Simulation summary

Within r2SCAN meta-GGA, V3NiGe2Si2 in Pmm2 is found to have a N(E) within ~0.2 eV of EF of 0.574 states/eV per atom.
Within DFT (PBEsol), Y2NiCd in P21/m is found to have a N(E) within ~0.2 eV of EF of 0.781 states/eV per atom.
Within DFT (PBEsol), IrF4 in Fdd2 (+1% biaxial strain in the (100) plane) is found to have a magnetization M of 0.2 μB per atom.
anticotunnite lithium oxide (+3% biaxial strain in the (100) plane) was studied in r2SCAN meta-GGA, where its harmonic mean of the directional hole effective masses equals 1.577 m_0.
Within DFT-LDA, ordered GaTe0.5S0.5 in P-6m2 (P3m1 order with 0% unlike pairs) is found to have a calculated VBM–CBM gap of 0.5 eV.
Within PBEsol+DMFT, Fe2NiPtGe8 in Immm is found to have a largest persistent d-electron local moment in the paramagnet of 0.585 μB, a highest instantaneous on-site magnetic moment of the d electrons of 1.713 μB and a ratio of the quasiparticle effective mass to the band mass of 1.674.
Within AM05, cubic double perovskite Ba2CdOsO6 is found to have an average volume per atom of 14 Å³/atom.
cesium manganese bromide in P63/mmc was studied in HISS (remark: not the ground state; doubtful), where its harmonic mean of the directional hole effective masses equals 0.947 m_0.
Ti3PtSi4 in Pm (-0.75% uniaxial strain along [001]) was studied in DFT (PBEsol), where its average volume per atom equals 14 Å³/atom.
Within DFT (PBEsol), rock salt nickel oxide (spins ferromagnetic) (remark: doubtful) is found to have a heat of formation of -0.5 eV per atom. Experiment gives NiO (Fm-3m) a formation enthalpy of -240.6 kJ/mol (298 K, composition NiO1.005).
Within SevenNet-l3i5 (machine-learned potential), MnFe7 in Fm-3m (remark: without LO-TO splitting) is found to have an ω_max(Γ) of 170 1/cm.
Within DFT-LDA, SrMnP in P4/nmm is found to have an average volume per atom of 21 Å³/atom.